[rev-vdW-DF2] CHCN adsorbed on TiN(100) exposing both N and Ti atoms: shortest C–Ti bond length between adsorbate and surface = 2.12 Å, shortest N–Ti bond length between adsorbate and surface = 2.03 Å, adsorbate C–H bond length = 1.09 Å, C-C bond length of the adsorbed species = 1.33 Å, adsorbate C–N bond length = 1.22 Å
[r2SCAN+rVV10] Ta(NMe2)5 adsorbed on bare C54-TiSi2(001), coverage 0.64 per nm², intact (remark: the thin slab distorts; the surface is metastable, as it has a lower form; at best metastable, as a reacted form is lower in r2SCAN+rVV10): shortest bond from adsorbate C to surface Ti = 2.72 Å, shortest bond from adsorbate H to surface Ti = 2.20 Å, largest-magnitude change in C-H bond length on adsorption (signed) = 0.020 Å, largest-magnitude change in Ta-N bond length on adsorption (signed) = 0.017 Å, largest-magnitude change in C-N bond length on adsorption (signed) = -0.013 Å
[r2SCAN+rVV10] CF2 adsorbed on bare anatase TiO2(101), coverage 0.86 per nm², intact (remark: at best metastable, as a reacted form is lower in r2SCAN+rVV10): shortest bond from adsorbate C to surface Ti = 2.09 Å, shortest bond from adsorbate C to surface O = 1.36 Å, largest-magnitude change in C-F bond length on adsorption (signed) = 0.047 Å